First-principles data

MgLaNi$_2$Ga$_2$ (space group P$\bar{3}$m1, No. 164) was studied in LAK, where its calculated energy band gap equals 0.00 eV.

Zr$_2$I$_5$F (space group Amm2, No. 38) was studied in HSE06+D3(BJ), where its calculated energy band gap equals 0.65 eV.

Hf$_2$ZrTiN$_4$ (space group C2/m, No. 12) (-1.5% (100) biaxial strain) was studied in DFT (PBEsol), where its calculated energy band gap equals 0.00 eV.

Within optB88-vdW, In4GaAlN3As3 (space group Cm) (at 15 GPa) is found to have a calculated energy band gap of 0.00 eV.

Within r2SCAN meta-GGA, Ta$_5$In$_3$ (space group Cmmm, No. 65) (in the unit cell of Zr$_5$In$_3$) is found to have a calculated energy band gap of 0.00 eV.

Within HSE06 hybrid DFT, HfTiSnS6 (space group P3m1) is found to have a calculated energy band gap of 1.34 eV.

Y$_3$Pd$_2$Mg (space group P4/mmm, No. 123) (in the unit cell of Y$_3$Pd$_2$Al) was studied in HSE06 hybrid DFT, where its calculated energy band gap equals 0.00 eV.

LuCu$_4$ (space group I4/m, No. 87) was studied in HSE03, where its calculated energy band gap equals 0.00 eV.

Within PBE0@PBE, a two-dimensional crystal of B$_2$NSb is found to have a calculated energy band gap of 1.54 eV.

Within HSE06 hybrid DFT, Cd$_3$ZnS$_4$ (space group P$\bar{4}$3m, No. 215) is found to have a calculated energy band gap of 2.42 eV.

Ba$_2$SrZr$_3$O$_9$ (space group Cmm2, No. 35) was studied in SCAN, where its calculated energy band gap equals 3.79 eV.

Within B3PW91, MgBe3S3Se (space group Pmm2) is found to have a calculated energy band gap of 4.18 eV.

Within GW (G0W0@r2SCAN), Mg2SnSiN4 (space group I-4) (-3% biaxial strain in the (001) plane) is found to have a calculated energy band gap of 3.89 eV.

Measurements on Ni2MnGa (phase not stated) at ambient pressure find a band gap of 0 eV (metallic, no gap). Ni$_2$MnGa (space group I4/mmm, No. 139) (under an applied pressure of 10 GPa) was studied in PBEsol+DMFT, where its calculated energy band gap equals 0.00 eV.

Within DFT-LDA, BaNbB$_4$ (space group P6/mmm, No. 191) is found to have a calculated energy band gap of 0.00 eV.

Re3Fe (space group P63/mmc) was studied in r2SCAN meta-GGA, where its calculated energy band gap equals 0.00 eV.

Measurements on unstrained In2O3 (Ia-3) find a band gap of 2.62 eV (single crystal, indirect forbidden, optical absorption). In$_2$O$_3$ (space group Cmc2$_1$, No. 36) (+1.5% (001) biaxial strain) was studied in DFT (PBEsol), where its calculated energy band gap equals 1.12 eV.

CClF$_3$ (space group Cmc2$_1$, No. 36) (under an applied pressure of 4 GPa) was studied in HSE12, where its calculated energy band gap equals 9.29 eV.

Within HSE06 hybrid DFT, PbSnZnSe$_3$ (space group I4mm, No. 107) (under an applied pressure of 1 GPa) is found to have a calculated energy band gap of 0.00 eV.

Within HSE12, Y$_2$CrRu$_2$ (space group Immm, No. 71) (remark: doubtful: it relaxed to a cell whose proportions differ from the given one's by over 8%) is found to have a calculated energy band gap of 0.00 eV.

HfTiBr$_6$ (space group Fm$\bar{3}$m, No. 225) was studied in PBEsol+SOC (remark: not the ground state), where its calculated energy band gap equals 0.00 eV.

Zn$_4$Se$_2$STe (space group I$\bar{4}$2m, No. 121) was studied in PBEsol+D3(BJ), where its calculated energy band gap equals 1.22 eV.

Within GW (G0W0@PBE), GaAl$_2$P$_3$ (space group P3m1, No. 156) is found to have a calculated energy band gap of 2.24 eV.

In3GaAs3P (space group P4/mmm) (+1.2% biaxial strain in the (001) plane) was studied in HSE06 hybrid DFT, where its calculated energy band gap equals 0.00 eV.

PbRuO3 (space group Pnma) (at 8 GPa) was studied in DFT-LDA, where its calculated energy band gap equals 0.00 eV.

WNi$_2$Ga (space group P4/mmm, No. 123) was studied in HSE06 hybrid DFT, where its calculated energy band gap equals 0.00 eV.

Within HISS, BaIrCu$_2$ (space group R$\bar{3}$m, No. 166) (in the unit cell of BaNiCu$_2$) is found to have a calculated energy band gap of 0.00 eV.

Within HSE06 hybrid DFT, Ba$_2$AsH (space group P4/nmm, No. 129) is found to have a calculated energy band gap of 1.31 eV.

Within r2SCAN meta-GGA, BeP$_2$ (space group P2$_1$/c, No. 14) is found to have a calculated energy band gap of 1.26 eV.

C2H2Cl4 (space group P21/c) (at 0.5 GPa) was studied in MN12-SX, where its calculated energy band gap equals 6.70 eV.

Within DFT-LDA, NaCuC$_2$ (space group P4/mmm, No. 123) is found to have a calculated energy band gap of 1.05 eV.

Within HISS, ErZrCo$_2$ (space group Fm$\bar{3}$m, No. 225) (+3% biaxial (110) strain at constant perpendicular cell length) is found to have a calculated energy band gap of 0.00 eV.